Simulation summary

PtZn3 [Pmmn], (100) surface, 6.5 Å film by r2SCAN+SOC -> workfunction 4.71 eV
In2Al2AsSb3 [Pm, monoclinic], neutral indium vacancy (V_In) (next to 4 Sb), 32-atom cell, chemical potentials of the pure elements by MACE-MPA-0+D3(BJ) (machine-learned potential) -> defect formation energy 1.24 eV
BaMg11Zn [P-1, triclinic], neutral zinc on the magnesium site (Zn_Mg) (next to 8 Mg and 2 Zn), 26 atoms/cell by r2SCAN -> density of states within about 0.4 eV of the Fermi energy 0.423 states/eV per atom
HfCuGeSi [P4/nmm], (101) surface, 10.3 Å film by PBEsol -> density of states within about 0.2 eV of the Fermi energy 0.506 states/eV per atom
ZrCoSi3(100) slab [Cmmm, orthorhombic], 5.7 Å thick layer by LDA -> density of states within about 0.2 eV of the Fermi energy 0.796 states/eV per atom
Zn5SeTe4 [I-4m2], (100) surface, 8.5 Å film by r2SCAN+SOC (remark: doubtful: it includes the strain energy of another functional's geometry) -> γ_surf 0.32 J/m2
HfNi4P2(001) slab [P42/mnm, tetragonal], 5.3 Å thick layer by HSE06 -> computed band gap 0.00 eV
KGeO6I(11-20) slab [P312, trigonal], 5.0 Å thick layer by HSE06 -> computed smallest valence-to-conduction band gap at the same k-point 3.119 eV
zirconium trialuminide [C2/m, monoclinic] by PBEsol -> density of states within about 0.4 eV of the Fermi energy 0.261 states/eV per atom
Rb3KZn2Ge2 [Pm, monoclinic] by AM05 -> computed widest gap in the density of states around E_F 0.368 eV, computed E_LUMO − E_HOMO 0.368 eV
Ru2IrO6, (0001) film, roughly 8 Å in thickness, a {111} face of the cubic parent, outermost oxygen substituted with sulfur by PBEsol+DMFT -> largest lasting magnetic moment of any d shell in the paramagnetic regime 0.280 μB, maximum instantaneous local moment of a d shell 1.546 μB, quasiparticle mass enhancement 1.253
Cd7ZnSeTe7 [R3m, rhombohedral], neutral tellurium vacancy (V_Te) (site 6 of 7), 48-atom cell, chemical potentials of the pure elements by rev-vdW-DF2 (remark: doubtful: it includes the strain energy of another functional's geometry) -> defect formation energy 2.13 eV
Ca3Cu2Mn2As4 [P-3m1, trigonal], neutral copper vacancy (V_Cu), 33-atom cell, chemical potentials of the pure elements by MACE-MPA-0 (machine-learned potential) -> defect formation energy 0.34 eV
La2Pd2Te [P4/mbm, tetragonal] by MACE-MPA-0 (machine-learned potential) -> elastic stiffness c44 14.95 GPa, polycrystalline Poisson's ratio ν (Hill average) 0.371, polycrystalline longitudinal elastic wave velocity v_l 3.137 km/s, transverse sound velocity v_t of the polycrystalline aggregate 1.418 km/s, Θ_D (elastic) 161.3 K
BaSrIrAl [Cm] by PET-OMat-S (machine-learned potential) -> volume per atom 34.7 Å3/atom
WSiC2 [R3m, rhombohedral] by PET-OMat-S (machine-learned potential) -> volume per atom 11.7 Å3/atom